Cu (Fm-3m, no. 225), substitutional Mo on the Cu site at the 1/2⟨110⟩ edge dislocation, Burgers vector b = 1/2⟨110⟩, ξ = ⟨112⟩, glide on (111), linear defect density of 1 per 8.7 Å | DFT-PBEsol | Mo nearest-neighbour distance at the dislocation core: 2.51 Å | q_Löwdin(Mo) at the dislocation core: -0.49 e | separation between the most favourable binding site and the centre of the dislocation core: 5.5 Å | excess Voronoi cell volume at its preferred segregation site in the solute-free core: 5.8 %
an adlayer of atomic H on Al/Co-terminated CoAl(110), 0.91 nm² cell | r2SCAN+rVV10//rev-vdW-DF2 (remark: not checked against measurements; the slab's lower magnetic state isn't used) | mean energy of formation per adsorbate from H2(g) at 17.6 per nm²: -0.63 eV | mean energy of formation per adsorbate from H2(g) at 19.7 per nm²: -0.54 eV | mean energy of formation per adsorbate from H2(g) at 21.9 per nm²: -0.43 eV | mean energy of formation per adsorbate from H2(g) at 23.0 per nm²: -0.37 eV
gaseous Cu(NEtMe), name: (ethylmethylamido)copper | binary-encounter-Bethe (BEB) theory on Hartree-Fock orbitals with an ωB97M-V threshold (remark: not checked against measurements; Hartree-Fock's electronic state may differ from DFT's) | electron-impact total ionization cross section (TICS) at 50 eV: 12.7 Å² | electron-impact total ionization cross section (TICS) at 70 eV: 13.7 Å² | electron-impact total ionization cross section (TICS) at 100 eV: 13.8 Å² | electron-impact total ionization cross section (TICS) at 200 eV: 11.7 Å² | electron-impact total ionization cross section (TICS) at 500 eV: 7.44 Å² | electron-impact total ionization cross section (TICS) at 1000 eV: 4.69 Å²
amorphous InGaZnO_x (In/Ga/Zn molar ratio 2/3/1), Ga atom (bonded to 5 O; 2.82 Å from the defect) at interstitial H (charge -1; as H on metal; nearest metals Zn at 1.6 Å, Ga at 1.9 Å, Zn at 2.3 Å, Ga at 2.8 Å and Ga at 3.0 Å) | DFT-r2SCAN (remark: not checked against measurements; a learned potential made the glass; usually not the lowest form at this charge; without the cell's charged background, about 0.2 eV higher per unit of positive charge; with the core hole its sign may differ) | initial-state ΔBE(Ga 1s) vs. the Ga mean in the defect-free film: -0.13 eV | initial-state contribution to the Ga 1s binding energy shift, referenced to the same atom with no defect present: -0.55 eV
Al-for-In substitution in a freestanding monolayer of InSe | r2SCAN+rVV10 (remark: such values missed their lab check) | (+1/0) donor level above the valence band: -0.26 eV | (+1/0) donor level below the conduction band: 2.33 eV | defect level ε(+1/0) with respect to the vacuum level: -6.53 eV
gaseous CoF(CO)3, name: tricarbonylfluorocobalt | ωB97X-D3(BJ) (remark: a ground state's spin is unsure) | vibrational zero-point energy: 0.671 eV | lowest harmonic frequency: 54 cm⁻¹ | highest harmonic frequency: 2241 cm⁻¹
Rh_3/θ-TaN(0001):NH (1 ML, on the next N sites), most stable cluster geometry obtained, surface reaction not included | r2SCAN+rVV10 (remark: this method missed its lab check; rests on an intact structure that is metastable against reacting with the surface; the program warned about an electronic state; the slab's magnetism may be an artefact; an idealized termination) | average adatom–adatom binding energy per atom of the cluster, isolated-adatom reference (positive = attractive): 0.84 eV | detachment energy of one atom to an isolated adatom: 1.81 eV | E_form per atom (vs. bulk metal): 3.13 eV | energy released per atom on forming the adsorbed cluster from free gas-phase atoms (positive if exothermic): 2.66 eV
OH_ads → H_ads + O_ads on NiSi(111), Ni/Si-terminated | RPBE//rev-vdW-DF2 (remark: not checked against measurements) | reaction energy with each species adsorbed separately: -0.35 eV
Be-alloyed rock-salt MgO containing 2 Be in place of Mg per 16 formula units, one quasi-random cell, (111) film at -1% biaxial strain, space group P1, pseudocubic axes a ≤ b ≤ c, single domain at 0 K and fixed strain | r2SCAN+rVV10 with PBEsol's Born charges and ε∞ (remark: this method missed its lab check; r2SCAN+rVV10 misses the rise in permittivity seen in real (Be,Mg)O films) | lowest principal static dielectric constant: 8.92 | middle eigenvalue of the static dielectric tensor: 9.66 | max. principal static k-value: 10.0
the reaction Al(CH3)F2* → AlF2* + CH3* on Rh(211) | optB88-vdW//rev-vdW-DF2 (remark: this method puts whole depositions too far uphill) | reaction energy with each species adsorbed separately: -0.48 eV
monoclinic ZrO2 (P21/c, no. 14), carbon–vacancy complex (C(O)–Va(O)), charge -1, spin 1/2, on the O site with 4 Zr at a mean 2.21 Å and the O site with 3 Zr at a mean 2.09 Å, about C1 symmetry, nucleus: O with 3 Zr at 2.04 to 2.16 Å, 3.79 Å from the atom with the most spin | DFT-HSE06 | p-orbital spin population in the atom's PAW sphere: 0.006 electrons
amorphous InGaZnO_x (In/Ga/Zn molar ratio 2/1/2), O atom (bonded to 3 In and 1 Zn; 2.68 Å from the defect) at an O vacancy holding one H (charge -1; as H on metal; the missing O was bonded to 2 In and 2 Zn; nearest metals Zn at 2.0 Å, In at 2.1 Å, In at 2.3 Å, Zn at 2.4 Å and Ga at 2.7 Å) | LAK on r2SCAN geometries (remark: such values missed their lab check; a learned potential made the glass; it may ionize in a larger cell; metals trap two of the electrons, and in HSE06 such forms are almost never as stable as charge +1) | ¹⁷O quadrupolar coupling constant C_Q: -2.61 MHz
aqueous cleavage of the Hf-O bond of Hf(OH)3-OZr(OH)3 (a cluster model of doped or mixed HfO2) by H2O2 (keeping its O-O bond), 3 extra explicit H2O, [etchant] = 1 M, incoming ligand coordinates to the metal first | PBE0-D3(BJ)/SMD//B3LYP-D4 (remark: this method missed its lab check; includes the metal's uptake of water; the metal may hold too few waters; forms with a further bridge, which can be much lower, were left out) | Gibbs energy change ΔG for forming the prereaction complex from the separated reactants at 25 °C: -29.9 kJ/mol | Gibbs free energy of the first transition state (Hf-O bond formation) relative to the separated reactants at 25 °C: -18.4 kJ/mol | relative free energy ΔG of IM1 at 25 °C (bond still intact, new ligand other than water at the metal centre, separated reactants taken as zero): -46.7 kJ/mol | relative Gibbs energy of TS2 (hydrogen transfer, 25 °C, separated reactants as zero): -48.2 kJ/mol | second-intermediate free energy referenced to the free reactants (bond not yet broken, entering group other than water bonded to the metal, 25 °C): -50.0 kJ/mol | free energy of TS3 with respect to the isolated reactants at 25 °C for Hf–O bond formation with 2 hydrogen transfers: -39.3 kJ/mol
pristine molybdenum (110) substrate, surface Mo atom (bonded to H and 10 Mo, and to C of the adsorbate; level with the adsorbate-free surface's top heavy atom; one of 2 alike) beside the adsorbed product of the step C5H5* → C5H4* + H* (earlier: Cp is adsorbed alone), θ = 0.89 nm⁻² | PBEsol ΔSCF on r2SCAN+rVV10 geometries (remark: its lab check passed, but had no case like this; the product may have lower forms) | BE(Mo 3d5/2) relative to the Fermi edge with single-line experimental calibration: 227.60 eV | Mo 3d5/2 binding energy shift relative to the substrate peak: -0.30 eV
SnCl4 + N2H4 → Sn(NH2NH)Cl3 + HCl (gas-phase protonolysis) | CCSD(T)//ωB97X-D3(BJ) | ΔrH(298 K): 59.7 kJ/mol
low-density a-InGaZnO4 model with ρ = 5.24 g·cm⁻³, In atom (neighbours O at 1.98, 2.06, 2.11 and 2.20 Å; nearest metal Ga at 3.34 Å; 4.55 Å from the defect) at an O vacancy (charge +1; the missing O was bonded to 2 Ga and 2 Zn; nearest metals Ga at 1.7 Å, Ga at 1.9 Å, Zn at 2.5 Å, Zn at 3.3 Å and Zn at 3.7 Å) | DFT-r2SCAN (remark: not checked against measurements; a learned potential made the glass; this method's Ga and In couplings were 30 to 70% too small in two measured radicals; the isotropic part lacks core polarization; this form is never the stable one in HSE06) | A_iso(¹¹⁵In): 78.5 MHz | principal ¹¹⁵In hyperfine coupling constant of least magnitude: 75.7 MHz | middle eigenvalue of the In-115 hyperfine matrix (ordered by magnitude): 76.4 MHz | largest-magnitude principal value of the ¹¹⁵In hyperfine tensor: 83.5 MHz